Calculated properties

Compound; Space group; System; Method; Remark; Result; observed
ordered Sn0.5Ge1.5SiN4; Pm, no. 6; Al_Si (site 1 of 2), 1 of 4 replaced; GGA-PBEsol; doubtful: the moment doesn't fit the electron count, so bands are partly filled on this k-mesh; "total spin moment ms of the cell 0.671 μB; largest local magnetic moment (spin contribution) 0.165 μB"; -
BaCuRuAs2; I-4m2; (100) surface, 8.3 Å film; r²SCAN+rVV10; doubtful: it includes the strain energy of another functional's geometry; surface energy 0.91 J m⁻²; -
KYS2 (potassium yttrium sulfide); R-3m, no. 166; (11-20) facet, slab thickness = 4.1 Å; r2SCAN meta-GGA; -; electron affinity 2.01 eV; -
C49 TiSi2; -; (0 0 1) facet, slab thickness = 7.2 Å; DFT-LDA; -; electron work function 4.62 eV; TiSi2 (Fddd): work function 4 eV (approximate mid-value of reported values)